Computed values

Within r2SCAN, the point defect V_N× in SrZrN₂ (R3̄m, no. 166) (in the nitrogen-rich limit) is found to have an energy of formation of 2.28 eV. A neutral Sb vacancy in PtSnSb (P2/m) (Sb-rich) was studied in PBEsol, where its energy of formation equals 2.88 eV. Within r2SCAN, the point defect V_La× in rhombohedral LaGaO₃ (R3̄c, no. 167) (in the lanthanum-rich limit) is found to have an energy of formation of 13.42 eV. Within r2SCAN, the point defect V_S× in PtAsS (Pca2₁, no. 29) (in the sulfur-rich limit) is found to have an energy of formation of 1.18 eV. A neutral Ca vacancy in CaPtGe2 (Immm) (Ca-rich) was studied in r2SCAN, where its energy of formation equals 2.96 eV. The point defect V_N× in TiN (in the nitrogen-rich limit) was studied in r²SCANh, where its energy of formation equals 3.04 eV. Within r2SCAN, the point defect V_O× in SrRu₂O₆ (P3̄1m, no. 162) (in the oxygen-rich limit) is found to have an energy of formation of 3.25 eV. The point defect V_Nd× in Nd₅Ir₂ (C2/c, no. 15) (in the neodymium-rich limit) was studied in r2SCAN, where its energy of formation equals 2.17 eV. A neutral O vacancy in LaAgO2 (R-3m) (O-rich) was studied in HSE06, where its energy of formation equals 4.12 eV. Within r2SCAN, the point defect v_O× in perovskite-type CdVO₃ (in the oxygen-rich limit) is found to have an energy of formation of 3.52 eV. Within r²SCAN+U, the point defect V_O× in wolframite-type MgMoO₄ (P2/c, no. 13) (in the oxygen-rich limit) is found to have an energy of formation of 4.26 eV. Within r²SCAN+rVV10, the point defect V_Ge× in GeAsSe (Pnna, no. 52) (in the germanium-rich limit) is found to have an energy of formation of 1.57 eV. Within r2SCAN, the point defect V_N× in δ′-NbN (P6₃/mmc, no. 194) (in the nitrogen-rich limit) is found to have an energy of formation of 3.19 eV. Within r²SCAN+U, a neutral Fe vacancy in CaFeO(AsO4) (P-1) (Fe-rich) is found to have an energy of formation of 6.61 eV. Within r2SCAN, the point defect V_N× in ZrTa₃N₆ (P2₁/m, no. 11) (in the nitrogen-rich limit) is found to have an energy of formation of 2.75 eV. Within r2SCAN, a neutral Y vacancy in YVO4 (I41/amd) (Y-rich) is found to have an energy of formation of 16.14 eV. Within r²SCAN+rVV10, the point defect V_Si× in LiSiF₅ (P1̄, no. 2) (in the silicon-rich limit) is found to have an energy of formation of 17.65 eV. The point defect V_O× in Mg₂CdO₃ (P3̄m1, no. 164) (in the oxygen-rich limit) was studied in r2SCAN, where its energy of formation equals 4.40 eV. Within r2SCAN, the point defect V_N× in Li₂HfN₂ (P3̄m1, no. 164) (in the nitrogen-rich limit) is found to have an energy of formation of 4.79 eV. Within r2SCAN, the point defect V_Fe× in C14 Laves phase ZrFe₂ (in the iron-rich limit) is found to have an energy of formation of 2.60 eV. Within r2SCAN, the point defect V_Y× in YAg₄Al₂ (I4/mmm, no. 139) (in the yttrium-rich limit) is found to have an energy of formation of 2.43 eV. The point defect V_Fe× in Na₂Fe(SO₄)F₃ (P2₁/m, no. 11) (in the iron-rich limit) was studied in r²SCAN+U, where its energy of formation equals 9.91 eV. Within r2SCAN, the point defect V_N× in ZrTa₂N₄ (Cmcm, no. 63) (in the nitrogen-rich limit) is found to have an energy of formation of 2.09 eV. The point defect V_O× in Gd₂BiO₂ (I4/mmm, no. 139) (in the oxygen-rich limit) was studied in r²SCAN+rVV10, where its energy of formation equals 6.23 eV.